Task: estimate the r2SCAN with HSE06 band edges result for LaOs on amorphous SiO2 (remark: a learned potential made the glass; doubtful).
Answer: hole barrier 6.10 eV